First-principles data

SOGGA11 gives a neutral Ti-site vacancy in TiSi3TaC5 (P3m1) (supercell size: 40 atoms, reference: pure elements) an E_form of 6.75 eV.
HSE06 gives a (10-10) slab of Au2Sn3 intermetallic (R-3c) (slab thickness = 8.4 Å) (remark: doubtful: it includes the strain energy of another functional's geometry) a γ_surf of 0.42 J/m^2.
WC predicts that an ultrathin sheet of SnGeSe4 has a CBM depth below vacuum of 5.54 eV.
BEEF-vdW predicts that Mg-site In in BaCa2Mg intermetallic (P4/mmm) (1 out of 8) (remark: doubtful: it includes the strain energy of another functional's geometry) has a substitutional energy of -0.82 eV.
HSE06 predicts that Rb-site Ba in Cs3RbCu2As2 (cesium rubidium copper arsenide) (Pm) (1 out of 4) (remark: doubtful) has a total spin magnetic moment of the cell of 0.500 μ_B and a maximum site-projected spin moment of 0.020 μ_B.
PET-OMAD-S (machine-learned potential) gives Pb substituting for In in InGaAl2Sb4 (I-4) (1 in 5) a substitutional energy of 0.71 eV.
HSE06 predicts that Ge-site Pb in PtLaGeSi (P21/m) (1 out of 8) has a D(E) averaged from about 0.4 eV below to about 0.4 eV above E_F of 0.298 states/eV per atom.
HSE06 gives a (010) slab of InAuZrTe3 (indium gold zirconium telluride) (P21/m) (slab thickness = 8.1 Å) a calculated smallest direct gap of 1.189 eV.
HISS predicts that NbLaPO (P4/nmm) has a calculated E_gap of 0.00 eV.
PET-OMat-S (machine-learned potential) gives Au-site Ga (12-fold site) in CaAu6Ge2 (calcium gold germanide) (P4/mmm) (1 out of 24) a substitutional energy of -0.28 eV.
r²SCAN+rVV10 gives Mg-site Ga in Mg2AgInS4 (magnesium silver indium sulfide) (I-42m) (1 out of 10) (remark: doubtful: the moment doesn't fit the electron count, so bands are partly filled on this k-mesh) a total spin magnetic moment of the cell of 0.750 μ_B and a maximum site-projected spin moment of 0.163 μ_B.
HSE06 gives the (11-20) surface of La2AuZnSi2 (P-6m2) (4.3 Å film) a calculated E_gap of 0.00 eV.
HSE12s predicts that Co-site Ir in Y3Fe7Co2 intermetallic (C2/m) (1 out of 6) has a D(E) averaged from about 0.4 eV below to about 0.4 eV above E_F of 0.454 states/eV per atom, a spin polarization near E_F of -36.79 %, a total spin magnetic moment of the cell of 57.87 μ_B and a maximum site-projected spin moment of 3.159 μ_B.
HSEsol gives Ge-site Sb in Zr4Co7Ge6 (zirconium cobalt germanide) (Im-3m) (1 out of 12) a D(E) averaged from about 0.4 eV below to about 0.4 eV above E_F of 0.431 states/eV per atom.
PBEsol gives AlIn2PSb2 (I-4m2) (remark: doubtful: the gap is so narrow that the bands may be inverted) a reciprocal of the direction-averaged inverse hole effective mass of 0.059 m_0.
TASK predicts that GaCdSbTe (R3m) has a reciprocal of the direction-averaged inverse hole effective mass of 0.105 m_0.
HSE06 gives a neutral In-on-Mg antisite (site 4 of 4) in Sr2Mg5In3 (P-4m2) (30-atom cell, from the pure elements) (remark: doubtful: it includes the strain energy of another functional's geometry) an E_form of -0.82 eV.
HSE06 predicts that SrYAgSTe2 (Cmcm) has a calculated smallest direct gap of 2.073 eV.
r²SCAN+SOC gives Sr2Pd4Sn3As (strontium palladium tin arsenide) (P-4m2) a D(E) averaged from about 0.4 eV below to about 0.4 eV above E_F of 0.481 states/eV per atom.
r²SCAN+SOC gives Tl-site Sn in Hf2TlC (hafnium thallium carbide) (P63/mmc) (1 out of 8) a substitutional energy of -0.49 eV.
HISS predicts that a (0001) slab of Fe6Ga intermetallic (R-3m) (slab thickness = 17.1 Å) (remark: doubtful: the cells may be in different spin or electronic states, so their differences needn't come from the stated change) has a D(E) averaged from about 0.2 eV below to about 0.2 eV above E_F of 0.169 states/eV per atom, a spin polarization near E_F of 12.57 % and a maximum site-projected spin moment of 3.368 μ_B.
TASK gives a neutral Na-site vacancy in NaCrSe2 (sodium chromium selenide) (P-3m1) (36 atoms/cell) a total spin magnetic moment of the cell of 26 μ_B and a maximum site-projected spin moment of 3.490 μ_B.
LDA predicts that Si-site In in Cu2SiS3 (Cmc21) (1 out of 6) has a substitutional energy of 0.79 eV.
HSE06 predicts that Te-site Sb (site 4 of 4) in Ge7S2SeTe4 (Cm) (1 out of 12) (remark: doubtful: it includes the strain energy of another functional's geometry) has a substitutional energy of 1.14 eV.
HSE06 predicts that a neutral Sc-on-Zn antisite in Sc2Zn2Sn (P4/mbm) (30-atom cell, from the pure elements) (remark: doubtful: it includes the strain energy of another functional's geometry) has an E_form of 1.91 eV.
HSE06 predicts that Ag3In intermetallic (Pmmn) (remark: doubtful: it includes the strain energy of another functional's geometry) has a heat of formation of -0.07 eV per atom.
r²SCAN+rVV10 gives ScAg2CoF7 (Imma) (remark: not the ground state; doubtful: the run may have ended in a false, metastable or unconverged electronic or spin state) a maximum site-projected spin moment of 2.654 μ_B.
HSEsol gives a film, in (101) orientation, of Co2PtNi2Al5 intermetallic (roughly 8 angstroms thick, using the ordered phase's crystallographic axes, outermost aluminum atoms replaced by silicon) (remark: doubtful) a work function of 4.49 eV.
r²SCAN+SOC predicts that a (101) slab of Ru4RhAl5 intermetallic (P4/mmm) (slab thickness = 8.7 Å) has a D(E) averaged from about 0.2 eV below to about 0.2 eV above E_F of 0.651 states/eV per atom.
r2SCAN gives a (100)-oriented AlB2N2P surface (I-4m2) (slab thickness = 7.4 Å) a valence band maximum below the vacuum level of 4.42 eV.
HSE12 predicts that a neutral Y-site vacancy in CaYAgAl intermetallic (F-43m) (32 atoms/cell) has a D(E) averaged from about 0.4 eV below to about 0.4 eV above E_F of 0.433 states/eV per atom.
PBEsol predicts that a (10-11)-oriented Mg2SrP2O8 surface (P-3) (slab thickness = 3.9 Å) has a γ_surf of 0.54 J/m^2.